Relaxed structures from a DFT study of these cases:
- an O vacancy with added 2 H near the interface of amorphous La2O3 on amorphous HfO2
- an O vacancy near the interface of amorphous La2O3 on amorphous HfO2

They can include metastable forms and reference structures, such as a clean host or a free molecule. Learned potentials proposed many of the starting structures, and made any amorphous part.

A periodic cell (H2Hf40La36O133, charge +1, net moment 1 μB), relaxed in r2SCAN:
211
Lattice="11 0 0 0 11 0 0 0 24.8596" pbc="T T T"
La 1.981 9.162 0.115
La 1.271 4.725 0.28
O 4.452 6.16 0.318
Hf 9.709 7.116 0.326
O 8.28 2.174 0.371
O 0.611 7.333 0.903
La 7.616 10.595 0.866
O 0.739 10.847 0.871
La 4.397 1.933 1.101
O 8.904 8.578 1.37
O 0.321 3.083 1.503
La 7.579 4.353 1.461
O 5.926 8.558 1.586
O 9.406 5.734 1.79
O 2.904 8.55 2.094
O 6.017 0.553 2.275
O 3.881 3.79 2.415
La 4.086 6.011 2.893
La 0.763 0.758 2.981
O 3.251 0.821 3.131
O 6.443 5.758 3.165
La 7.802 7.716 3.238
La 4.582 9.769 3.229
O 9.5 0.061 3.412
La 0.859 7.907 3.41
O 8.18 3.419 3.5
La 10.604 4.275 3.663
O 1.644 5.814 3.765
La 7.601 1.196 3.997
O 0.949 2.568 4.526
La 3.453 2.764 4.529
O 9.703 7.699 4.521
O 6.658 9.27 4.549
O 1.13 9.992 4.492
O 3.868 8.166 4.993
O 4.303 4.937 5.117
O 5.769 2.182 5.227
La 6.634 4.408 5.274
La 9.882 10.011 5.694
O 9.969 4.305 5.863
O 8.505 0.874 6.188
La 2.671 10.411 6.249
La 2.681 6.367 6.416
O 0.771 7.641 6.474
La 5.725 8.208 6.497
O 7.263 6.294 6.551
O 2.771 1.853 6.706
La 9.694 6.478 6.705
La 0.409 2.556 6.88
O 5.096 10.377 7.152
O 0.596 10.836 7.173
La 6.586 1.159 7.433
O 1.57 4.544 7.673
O 9.22 8.792 7.654
O 6.337 3.484 7.784
O 3.156 8.526 7.896
O 4.427 5.652 8.102
La 3.816 3.356 8.253
La 0.698 8.834 8.539
La 6.926 5.424 8.863
O 9.287 6.087 9.043
O 6.058 7.923 9.067
O 0.369 2.335 9.325
La 4.441 9.826 9.431
O 7.471 0.165 9.498
O 4.443 1.308 9.512
La 8.161 8.813 9.697
La 0.374 4.851 9.929
O 1.501 7.013 10.014
O 2.169 10.227 9.996
La 3.692 6.437 10.1
La 9.638 0.94 10.279
O 2.847 3.951 10.4
O 10.306 9.643 10.392
La 2.107 1.379 10.64
O 9.254 3.546 10.661
H 8.329 3.802 10.82
O 6.226 4.185 10.899
H 8.569 5.893 10.969
La 6.028 1.863 11.325
O 3.909 8.441 11.526
O 7.865 6.182 11.583
La 1.269 8.867 11.811
O 8.304 1.377 12.184
O 0.11 1.242 12.255
O 3.773 1.488 12.324
O 7.736 9.658 12.317
O 0.872 4.62 12.426
O 4.376 5.739 12.382
O 10.727 7.097 12.386
Hf 6.352 5.08 12.742
La 3.109 3.758 12.923
La 9.801 3.194 13.053
La 8.673 7.796 13.213
Hf 4.239 7.621 13.319
O 2.05 10.638 13.281
O 2.222 7.448 13.544
Hf 8.061 0.089 13.649
O 6.034 0.807 13.597
O 6.243 7.164 13.608
Hf 0.725 6.163 13.814
Hf 3.907 0.348 14.02
Hf 0.478 0.511 14.219
O 9.898 9.888 14.161
O 4.401 9.387 14.375
O 9.602 1.461 14.587
O 1.261 2.327 14.617
O 5.437 4.555 14.609
O 10.617 4.598 14.782
O 7.975 5.916 14.843
Hf 6.241 2.561 14.867
O 2.401 5.013 14.902
O 4.146 2.095 14.978
O 10.379 7.274 15.072
O 4.432 7.045 15.457
O 7.659 8.925 15.455
O 7.484 0.795 15.667
Hf 6.52 7.078 15.712
O 2.68 10.904 15.876
O 8.076 3.361 16.026
Hf 1.13 3.735 16.035
Hf 4.146 4.888 16.149
Hf 9.742 8.929 16.121
Hf 9.4 5.464 16.192
O 10.987 0.009 16.252
O 5.087 0.02 16.37
Hf 3.94 9.078 16.374
Hf 9.272 1.437 16.71
O 5.42 3.055 16.853
O 2.913 3.423 16.897
O 0.418 5.659 16.932
Hf 6.813 10.264 16.985
O 8.77 7.211 17.113
Hf 3.778 1.543 17.157
O 10.676 2.906 17.181
O 5.954 5.603 17.232
O 2.227 8.372 17.179
O 5.736 8.449 17.17
O 8.805 10.42 17.443
O 3.363 6.049 17.649
Hf 1.468 10.35 17.584
Hf 7.101 3.664 17.83
O 10.875 8.939 17.796
O 1.872 1.382 18.048
O 8.748 4.882 18.069
O 7.868 1.818 18.195
O 3.514 10.311 18.232
Hf 1.444 6.622 18.319
O 6.245 10.304 18.944
O 1.438 4.501 19.016
Hf 4.858 6.259 18.981
O 10.097 1.065 19.07
O 4.63 1.686 19.119
Hf 0.589 2.627 19.177
Hf 8.899 6.523 19.207
O 8.499 8.51 19.27
Hf 9.857 10.028 19.34
O 0.942 10.363 19.594
O 6.862 6.524 19.662
O 10.874 6.949 19.678
O 7.031 3.438 19.849
O 4.455 4.565 19.847
Hf 4.48 10.787 19.928
O 2.716 6.646 20.109
O 4.789 7.953 20.087
Hf 6.697 8.635 20.156
Hf 8.438 1.878 20.336
O 9.955 3.299 20.316
O 1.738 2.604 20.847
Hf 5.268 2.844 20.776
Hf 2.442 4.672 20.834
O 8.496 10.776 20.789
O 10.361 9.123 21.246
O 3.171 9.65 21.16
O 9.081 5.86 21.309
O 5.763 9.98 21.392
O 0.657 5.208 21.518
Hf 1.243 9.955 21.493
O 4.133 1.061 21.642
O 6.72 1.691 21.628
O 7.567 7.955 21.822
Hf 10.84 7.028 21.93
Hf 3.614 7.64 21.852
O 3.75 3.507 22.033
Hf 10.117 4.045 22.279
O 6.142 4.239 22.305
O 9.098 2.207 22.411
O 1.552 8.124 22.447
Hf 7.369 5.951 22.505
Hf 8.596 9.573 22.526
O 2.988 5.84 22.622
O 1.097 0.451 22.7
O 5.383 6.68 22.691
Hf 2.504 2.011 22.817
Hf 5.008 10.71 23.115
O 0.672 3.139 23.359
O 8.411 4.402 23.448
O 9.736 8.094 23.37
Hf 7.27 2.576 23.476
Hf 4.534 4.772 23.617
O 10.628 5.749 23.682
O 4.12 8.82 23.653
O 6.702 9.449 23.833
O 9.1 10.765 23.94
O 3.379 0.571 24.122
O 6.066 0.995 24.19
O 3.104 3.381 24.387
O 7.432 6.636 24.451
La 10.5 1.461 24.574
Hf 5.697 7.75 24.645
O 5.871 3.63 24.769

A periodic cell (H2Hf40La36O133, charge +1, net moment 1 μB), relaxed in r2SCAN:
211
Lattice="11 0 0 0 11 0 0 0 24.8596" pbc="T T T"
La 1.993 9.15 0.121
La 1.243 4.698 0.33
O 4.431 6.154 0.31
O 8.282 2.165 0.36
Hf 9.689 7.111 0.369
O 0.606 7.349 0.892
La 7.631 10.54 0.922
O 0.723 10.82 0.862
La 4.385 1.931 1.099
O 0.321 3.027 1.507
La 7.598 4.35 1.456
O 8.872 8.515 1.458
O 5.919 8.55 1.61
O 9.509 5.63 1.745
O 2.918 8.533 2.081
O 6.022 0.576 2.255
O 3.742 3.79 2.366
La 4.063 5.994 2.859
La 0.771 0.773 2.957
O 3.259 0.824 3.093
O 6.395 5.691 3.061
La 4.579 9.777 3.244
O 9.498 0.117 3.376
La 7.711 7.687 3.416
La 0.838 7.937 3.364
O 8.175 3.444 3.529
La 10.595 4.263 3.683
O 1.598 5.832 3.792
La 7.589 1.209 3.996
O 0.96 2.566 4.523
La 3.458 2.749 4.515
O 9.75 7.812 4.469
O 6.625 9.388 4.536
O 1.139 10.012 4.476
O 3.884 8.145 4.986
O 4.298 4.902 5.059
O 5.762 2.196 5.243
La 6.631 4.45 5.271
La 9.905 10.059 5.668
O 7.343 6.598 5.848
O 9.97 4.342 5.897
O 8.551 0.929 6.182
La 2.687 10.416 6.248
La 2.631 6.354 6.316
O 0.718 7.656 6.479
La 9.628 6.564 6.599
La 5.693 8.169 6.551
O 2.808 1.878 6.723
La 0.439 2.551 6.864
O 5.086 10.393 7.14
O 0.609 10.815 7.19
La 6.604 1.137 7.392
O 1.635 4.509 7.637
O 9.098 8.83 7.584
O 6.505 3.472 7.845
O 4.346 5.763 7.905
O 3.112 8.617 7.865
La 3.903 3.444 8.189
La 0.702 8.792 8.527
O 9.513 6.229 8.997
O 5.966 8.035 9.112
O 0.395 2.306 9.251
La 7.667 4.794 9.348
La 4.433 9.899 9.415
O 7.456 0.174 9.485
O 4.457 1.36 9.504
La 8.147 8.776 9.624
La 0.539 4.887 9.833
La 3.949 6.526 9.99
O 1.672 7.032 10.024
O 2.147 10.245 10.002
La 9.62 0.948 10.185
O 2.867 3.934 10.344
O 10.26 9.652 10.369
La 2.118 1.424 10.525
O 9.268 3.613 10.491
O 6.054 4.226 10.975
La 5.989 1.845 11.332
H 8.877 5.874 11.465
O 3.92 8.495 11.54
O 7.957 6.033 11.728
La 1.289 8.85 11.749
O 8.292 1.403 12.133
O 0.063 1.306 12.206
O 3.713 1.476 12.315
O 0.877 4.654 12.376
O 4.35 5.773 12.402
O 10.652 7.102 12.361
O 7.629 9.707 12.367
La 9.735 3.306 12.77
La 3.074 3.781 12.844
Hf 6.303 5.083 12.809
La 8.61 7.885 13.235
Hf 4.197 7.648 13.312
O 1.951 10.621 13.337
O 2.181 7.47 13.526
Hf 8.009 0.168 13.633
O 5.978 0.814 13.609
O 6.21 7.177 13.614
Hf 0.692 6.18 13.766
Hf 3.796 0.349 14.017
Hf 0.37 0.6 14.116
O 9.785 10.01 14.166
O 4.362 9.417 14.39
O 9.586 1.698 14.63
O 1.321 2.314 14.562
O 5.417 4.569 14.645
O 10.561 4.613 14.721
Hf 6.112 2.536 14.854
O 2.381 5.017 14.863
O 7.961 5.982 14.881
O 4.088 2.094 14.984
O 10.376 7.338 15.05
H 8.617 3.009 15.261
O 4.389 7.061 15.458
O 7.644 8.906 15.497
O 7.527 0.809 15.691
Hf 6.462 7.085 15.72
O 8.035 3.45 15.924
Hf 1.094 3.72 15.946
O 2.704 10.912 15.935
Hf 9.745 8.974 16.136
Hf 4.085 4.903 16.15
Hf 9.453 5.595 16.173
O 10.977 10.999 16.222
O 5.103 0.061 16.411
Hf 3.921 9.098 16.392
Hf 9.354 1.334 16.784
O 5.414 3.055 16.869
O 2.858 3.427 16.881
O 0.448 5.668 16.892
Hf 6.804 10.26 16.987
Hf 3.765 1.552 17.177
O 10.686 2.891 17.16
O 5.927 5.607 17.229
O 8.864 7.278 17.165
O 2.22 8.38 17.194
O 5.711 8.452 17.184
O 8.792 10.395 17.487
Hf 1.47 10.36 17.607
O 3.351 6.056 17.652
O 10.882 8.976 17.804
Hf 7.088 3.692 17.866
O 8.731 4.909 17.998
O 1.875 1.376 18.08
O 7.926 1.884 18.178
Hf 1.439 6.619 18.329
O 3.514 10.299 18.27
O 10.129 1.039 19.016
O 1.427 4.527 19.02
Hf 4.841 6.272 18.991
O 6.265 10.304 18.956
O 4.632 1.687 19.128
Hf 0.601 2.654 19.167
Hf 8.905 6.515 19.223
O 8.522 8.496 19.328
Hf 9.883 10.004 19.387
O 6.855 6.53 19.627
O 0.963 10.338 19.628
O 10.875 6.957 19.676
O 7.011 3.473 19.826
O 4.448 4.567 19.839
Hf 4.497 10.791 19.947
O 2.726 6.654 20.103
O 4.791 7.96 20.112
Hf 6.7 8.627 20.166
Hf 8.446 1.873 20.346
O 9.954 3.29 20.299
O 1.735 2.619 20.842
Hf 5.255 2.852 20.788
Hf 2.438 4.687 20.844
O 8.531 10.797 20.806
O 3.201 9.668 21.215
O 9.073 5.853 21.308
O 10.368 9.121 21.289
O 5.801 9.995 21.406
O 0.648 5.211 21.511
Hf 1.261 9.947 21.525
O 4.151 1.073 21.65
O 6.737 1.711 21.593
O 7.555 7.939 21.832
Hf 3.627 7.636 21.879
O 3.743 3.512 22.031
Hf 10.834 7.025 21.968
Hf 10.124 4.041 22.287
O 6.14 4.234 22.303
O 9.102 2.199 22.399
Hf 7.37 5.942 22.529
O 1.558 8.112 22.463
O 2.989 5.838 22.612
Hf 8.576 9.563 22.551
O 1.09 0.462 22.699
O 5.387 6.668 22.704
Hf 2.499 2.016 22.822
Hf 5.002 10.693 23.126
O 0.665 3.136 23.365
O 8.416 4.388 23.448
O 9.7 8.073 23.394
Hf 7.27 2.56 23.485
Hf 4.528 4.765 23.627
O 10.629 5.744 23.678
O 4.13 8.802 23.668
O 6.705 9.425 23.856
O 9.089 10.739 23.968
O 3.373 0.567 24.117
O 6.071 0.982 24.168
O 3.092 3.377 24.376
O 7.429 6.61 24.479
La 10.493 1.441 24.575
Hf 5.702 7.736 24.679
O 5.869 3.622 24.765

A periodic cell (H2Hf40La36O133, charge +1, net moment 1 μB), relaxed in r2SCAN:
211
Lattice="11 0 0 0 11 0 0 0 24.8596" pbc="T T T"
La 1.993 9.171 0.105
La 1.241 4.709 0.298
O 4.446 6.152 0.309
O 8.294 2.166 0.351
Hf 9.677 7.119 0.357
O 0.602 7.357 0.862
La 7.625 10.555 0.915
O 0.712 10.818 0.894
La 4.384 1.941 1.094
O 0.329 3.04 1.502
La 7.596 4.347 1.468
O 8.894 8.53 1.466
O 5.921 8.562 1.6
O 9.505 5.641 1.743
O 2.91 8.542 2.072
O 6.021 0.603 2.257
O 3.743 3.807 2.371
La 4.056 6.013 2.845
La 0.755 0.804 2.98
O 3.252 0.839 3.116
O 6.389 5.716 3.055
La 4.571 9.79 3.235
La 0.787 7.99 3.308
O 9.499 0.146 3.448
La 7.711 7.716 3.429
O 8.165 3.449 3.541
La 10.605 4.293 3.667
O 1.592 5.908 3.788
La 7.554 1.204 4.04
O 0.968 2.603 4.547
La 3.456 2.778 4.511
O 9.752 7.848 4.491
O 6.625 9.437 4.513
O 1.123 10.034 4.501
O 3.896 8.214 5.01
O 4.28 4.917 5.077
O 5.749 2.233 5.298
La 6.639 4.503 5.274
La 9.901 10.088 5.704
O 7.345 6.668 5.828
O 10.01 4.397 5.87
O 8.494 0.919 6.236
La 2.686 10.52 6.245
La 2.6 6.454 6.271
O 0.685 7.707 6.549
La 9.624 6.592 6.634
La 5.693 8.233 6.568
O 2.799 1.964 6.771
La 0.447 2.679 6.905
O 5.131 10.481 7.156
O 0.591 10.937 7.219
La 6.592 1.249 7.458
O 1.706 4.593 7.644
O 9.14 8.822 7.676
O 6.511 3.658 7.769
O 4.35 5.969 7.829
O 3.081 8.812 7.864
La 3.992 3.607 8.048
La 0.686 8.916 8.551
O 9.641 5.932 8.992
O 5.917 8.117 9.141
O 0.285 2.56 9.361
La 7.697 4.781 9.447
La 4.406 10.028 9.418
O 4.552 1.472 9.455
O 7.364 0.146 9.6
La 8.061 8.916 9.702
La 0.698 5.067 9.882
La 4.02 6.683 9.963
O 1.746 7.16 9.983
O 2.114 10.416 10.039
La 9.672 0.952 10.249
O 3.108 4.054 10.284
La 2.186 1.615 10.421
O 10.251 9.628 10.435
O 8.417 2.969 10.515
H 4.696 4.141 10.684
O 5.691 4.256 10.838
La 6.17 1.747 11.313
O 3.923 8.576 11.581
La 1.312 8.914 11.788
O 7.972 5.468 11.94
O 0.043 1.478 12.181
O 3.662 1.449 12.273
O 10.791 7.073 12.292
O 7.547 9.336 12.271
O 8.361 1.086 12.378
O 0.978 4.638 12.355
O 4.3 5.806 12.398
La 9.435 3.348 12.761
Hf 6.214 5.039 12.85
La 3.107 3.714 12.964
La 8.654 7.482 13.063
Hf 4.207 7.657 13.331
O 1.851 10.622 13.396
O 5.909 0.684 13.576
O 6.206 7.091 13.633
O 2.208 7.505 13.575
Hf 7.808 10.724 13.643
Hf 0.771 6.144 13.741
Hf 3.71 0.332 13.987
Hf 0.256 0.691 14.037
O 9.768 10.033 14.127
O 4.365 9.431 14.408
O 1.475 2.252 14.55
O 5.375 4.465 14.65
O 10.572 4.618 14.673
O 9.759 1.961 14.785
Hf 6.149 2.408 14.846
O 2.38 5.007 14.884
O 7.955 5.907 14.877
O 4.117 2.046 14.967
O 10.354 7.31 14.978
H 8.694 2.97 15.341
O 7.623 8.968 15.362
O 4.439 7.064 15.484
O 7.599 0.766 15.613
Hf 6.522 7.09 15.73
O 7.979 3.413 15.891
Hf 1.07 3.649 15.883
Hf 9.739 8.975 16.035
O 2.76 10.886 15.964
Hf 4.099 4.869 16.176
Hf 9.484 5.607 16.155
O 10.994 10.993 16.179
Hf 3.962 9.094 16.411
O 5.161 0.098 16.457
Hf 9.406 1.323 16.782
O 5.412 3.023 16.869
O 2.839 3.403 16.861
O 0.449 5.679 16.879
Hf 6.835 10.277 17.01
O 8.759 7.293 17.068
Hf 3.767 1.535 17.175
O 10.713 2.912 17.205
O 5.94 5.586 17.233
O 2.256 8.362 17.19
O 5.783 8.467 17.187
O 8.824 10.37 17.454
Hf 1.477 10.329 17.567
O 3.365 6.04 17.663
O 10.879 8.939 17.721
Hf 7.096 3.673 17.829
O 8.741 4.913 17.968
O 1.877 1.342 18.084
O 7.933 1.849 18.149
Hf 1.449 6.606 18.316
O 3.533 10.276 18.279
O 10.15 1.011 19.004
O 1.446 4.527 19.026
Hf 4.856 6.257 18.996
O 6.287 10.316 18.973
O 4.623 1.681 19.137
Hf 0.623 2.647 19.156
Hf 8.901 6.498 19.211
O 8.521 8.474 19.291
Hf 9.899 9.965 19.343
O 6.864 6.514 19.645
O 0.97 10.265 19.589
O 10.87 6.955 19.653
O 7.023 3.445 19.8
O 4.456 4.559 19.845
Hf 4.506 10.785 19.947
O 2.737 6.651 20.112
O 4.804 7.958 20.102
Hf 6.71 8.626 20.161
Hf 8.454 1.851 20.324
O 9.963 3.269 20.285
O 1.749 2.613 20.847
Hf 5.268 2.843 20.78
Hf 2.448 4.683 20.847
O 8.541 10.773 20.775
O 3.207 9.663 21.216
O 9.076 5.845 21.283
O 10.369 9.109 21.273
O 5.806 9.983 21.411
O 0.651 5.21 21.504
Hf 1.262 9.935 21.502
O 6.75 1.7 21.587
O 4.159 1.066 21.659
O 7.572 7.94 21.825
Hf 3.631 7.632 21.87
O 3.757 3.506 22.032
Hf 10.834 7.023 21.955
Hf 10.128 4.029 22.267
O 6.15 4.23 22.295
O 9.111 2.187 22.389
Hf 7.377 5.939 22.514
O 1.559 8.11 22.451
Hf 8.586 9.569 22.538
O 2.991 5.836 22.621
O 1.1 0.446 22.69
O 5.394 6.665 22.696
Hf 2.508 2.01 22.814
Hf 5.007 10.689 23.126
O 0.667 3.132 23.356
O 8.422 4.383 23.426
O 9.709 8.08 23.385
Hf 7.281 2.558 23.474
Hf 4.538 4.763 23.62
O 10.62 5.743 23.664
O 4.135 8.798 23.668
O 6.713 9.427 23.854
O 9.093 10.74 23.965
O 3.374 0.56 24.126
O 6.075 0.983 24.168
O 3.096 3.377 24.372
O 7.443 6.613 24.465
La 10.502 1.439 24.571
Hf 5.711 7.737 24.673
O 5.877 3.621 24.763

A periodic cell (H2Hf40La36O133), relaxed in r2SCAN:
211
Lattice="11 0 0 0 11 0 0 0 24.8596" pbc="T T T"
La 1.984 9.169 0.124
O 4.432 6.176 0.305
O 8.286 2.181 0.382
La 1.257 4.704 0.364
Hf 9.697 7.127 0.38
O 0.61 7.36 0.911
La 7.633 10.565 0.945
O 0.719 10.836 0.878
La 4.367 1.965 1.121
O 0.306 3.046 1.521
La 7.592 4.374 1.469
O 8.874 8.536 1.458
O 5.909 8.575 1.612
O 9.496 5.661 1.771
O 2.908 8.562 2.084
O 5.999 0.605 2.256
O 3.656 3.839 2.352
La 4.037 6.037 2.862
La 0.733 0.797 2.975
O 6.363 5.716 3.036
O 3.232 0.856 3.116
La 4.561 9.815 3.245
O 9.462 0.147 3.367
La 7.691 7.705 3.407
La 0.815 7.964 3.383
O 8.16 3.477 3.54
La 10.569 4.285 3.704
O 1.561 5.856 3.805
La 7.556 1.24 4.003
O 0.921 2.584 4.542
La 3.413 2.801 4.527
O 9.726 7.848 4.464
O 6.634 9.45 4.513
O 1.087 10.043 4.491
O 3.874 8.185 4.97
O 4.262 4.953 5.053
O 5.717 2.245 5.196
La 6.588 4.489 5.297
La 9.846 10.078 5.698
O 7.324 6.654 5.791
O 9.938 4.359 5.917
O 8.49 0.941 6.19
La 2.639 10.476 6.243
La 2.626 6.409 6.341
O 0.686 7.678 6.466
La 5.715 8.271 6.523
La 9.601 6.589 6.588
O 2.775 1.943 6.735
La 0.419 2.61 6.907
O 5.01 10.487 7.078
O 0.554 10.842 7.214
La 6.542 1.217 7.39
O 9.031 8.808 7.598
O 1.605 4.562 7.676
O 6.446 3.566 7.753
O 3.065 8.677 7.842
O 4.322 5.828 7.925
La 3.869 3.491 8.25
La 0.666 8.806 8.529
O 9.486 6.257 8.988
O 5.925 8.229 8.976
O 0.354 2.331 9.278
La 7.698 4.734 9.387
La 4.38 9.977 9.369
O 7.335 0.484 9.547
O 4.373 1.387 9.477
La 8.15 8.451 9.711
La 0.532 4.936 9.918
La 4.022 6.639 9.979
O 1.708 7.053 10.035
O 2.085 10.245 10.016
La 9.577 0.872 10.177
O 2.791 3.959 10.365
O 10.21 9.552 10.355
La 2.044 1.413 10.558
O 9.159 3.498 10.564
O 5.875 4.035 10.89
O 7.229 6.425 11.158
La 6.047 1.688 11.304
O 3.951 8.532 11.583
La 1.271 8.833 11.771
O 0.089 1.21 12.178
O 8.307 1.23 12.173
O 3.742 1.491 12.317
O 10.713 7.029 12.332
O 7.694 9.488 12.334
O 0.886 4.586 12.403
O 4.332 5.787 12.409
Hf 6.329 5.183 12.46
La 3.047 3.778 12.739
La 9.603 3.226 12.87
H 8.231 5.131 12.986
La 8.597 7.566 13.149
Hf 4.208 7.656 13.348
O 2.016 10.57 13.336
O 5.995 0.667 13.62
O 2.196 7.442 13.552
Hf 8.06 10.935 13.607
O 6.223 7.135 13.694
Hf 0.711 6.134 13.778
Hf 3.829 0.357 14.014
Hf 0.395 0.531 14.097
O 9.862 9.856 14.133
O 4.395 9.412 14.444
O 1.382 2.237 14.548
O 9.606 1.515 14.557
O 5.711 4.546 14.669
O 10.605 4.559 14.744
O 2.475 4.942 14.826
H 6.632 4.847 14.939
O 4.201 2.112 14.971
Hf 6.27 2.298 14.986
O 10.351 7.238 15.019
O 7.891 5.911 15.218
O 4.38 7.044 15.496
O 7.544 0.669 15.632
O 7.692 8.869 15.555
Hf 6.442 7.152 15.767
Hf 1.143 3.655 15.91
O 7.992 3.206 16.018
O 2.766 10.931 15.951
Hf 9.786 8.94 16.115
O 0.015 0.003 16.194
Hf 4.121 4.875 16.17
Hf 9.542 5.518 16.252
Hf 3.931 9.134 16.434
O 5.177 0.117 16.477
Hf 9.291 1.436 16.667
O 5.394 3.07 16.901
O 2.884 3.423 16.896
O 0.567 5.642 16.863
O 10.694 2.921 17.141
Hf 6.852 10.255 17.065
Hf 3.791 1.558 17.213
O 9.091 7.248 17.247
O 2.251 8.383 17.221
O 5.713 8.481 17.243
O 5.921 5.609 17.253
O 8.848 10.428 17.456
Hf 1.468 10.393 17.602
O 3.369 5.993 17.656
Hf 7.113 3.667 17.833
O 10.914 9.014 17.809
O 1.866 1.402 18.072
O 8.758 4.891 18.056
O 7.879 1.804 18.189
Hf 1.464 6.612 18.338
O 3.523 10.336 18.281
O 1.429 4.532 19.046
Hf 4.859 6.263 19.006
O 6.276 10.319 19.012
O 10.118 1.081 19.088
O 4.626 1.694 19.161
Hf 0.589 2.662 19.18
Hf 8.931 6.538 19.231
O 8.504 8.527 19.302
Hf 9.878 10.042 19.366
O 0.959 10.382 19.626
O 6.87 6.537 19.654
O 10.903 6.957 19.691
O 7.041 3.432 19.843
O 4.471 4.567 19.865
Hf 4.498 10.793 19.977
O 2.754 6.648 20.096
O 4.8 7.966 20.11
Hf 6.708 8.629 20.2
O 9.957 3.321 20.324
Hf 8.455 1.883 20.351
Hf 5.285 2.853 20.802
O 8.525 10.792 20.825
O 1.736 2.619 20.852
Hf 2.452 4.685 20.853
O 3.183 9.66 21.189
O 9.096 5.869 21.339
O 10.371 9.12 21.275
O 5.776 9.975 21.441
O 0.671 5.218 21.541
Hf 1.251 9.955 21.515
O 6.737 1.697 21.637
O 4.149 1.065 21.675
Hf 3.64 7.655 21.878
O 7.59 7.952 21.853
O 3.755 3.508 22.041
Hf 10.849 7.032 21.981
Hf 10.131 4.053 22.304
O 6.151 4.246 22.316
O 9.109 2.213 22.422
Hf 7.383 5.95 22.539
O 1.57 8.121 22.462
O 3.011 5.851 22.605
Hf 8.602 9.579 22.564
O 1.1 0.457 22.713
O 5.404 6.691 22.706
Hf 2.501 2.023 22.832
Hf 5.015 10.717 23.157
O 0.674 3.141 23.382
O 9.747 8.109 23.416
Hf 7.278 2.571 23.505
O 8.42 4.401 23.468
Hf 4.533 4.779 23.631
O 10.635 5.755 23.702
O 4.131 8.822 23.675
O 6.714 9.445 23.87
O 9.086 10.764 23.985
O 3.377 0.586 24.145
O 6.074 1.002 24.206
O 3.095 3.395 24.38
O 7.441 6.632 24.484
La 10.493 1.458 24.587
Hf 5.708 7.757 24.682
O 5.867 3.64 24.78
